When a Mn$_\text{Hf}$ center in monoclinic HfO$_2$ in P2$_1$/c, #14 (charge +1, spin 2, about C1 symmetry, nucleus: O with 3 Hf at 2.05 to 2.14 Å, 5.19 Å from the atom with the most spin) is calculated with PBEsol on HSE06 geometries (remark: the ground state is unsure; the sign means little, as η is near 1), the oxygen-17 quadrupole coupling constant (QCC) is -1.21 MHz.
When the loss of H⁺ from the neutral complex [HfF(OH)$_3$(H$_2$O)$_2$] to give [HfF(OH)$_4$(H$_2$O)]⁻ in water is calculated with DLPNO-CCSD(T)/CBS//B3LYP-D4 plus ωB97M-V/SMD solvation with no outer waters and a literature proton hydration energy (remark: the same calculation in ωB97M-V/SMD missed its lab check; the method's mean absolute error on like measurements is 4.4 log units), the pKa (25 °C) is 9.1.